DFT results

3C-SiC (F-43m), O on C's site, 3C polytype, charge +1, spin 1/2, about Td symmetry, nucleus: C with 4 Si at 1.88 to 1.89 Å, 4.66 Å from the atom with the most spin, mean of 12 alike
functional: PBEsol on HSE06 geometries
remark: the cell is far too small for this state
carbon-13 contact hyperfine coupling: 19.0 MHz
¹³C anisotropic hyperfine parameter b (A∥ = a + 2b): 0.04 MHz
∫(ρ↑ − ρ↓) dV over the atom's Voronoi cell: 0.004 electrons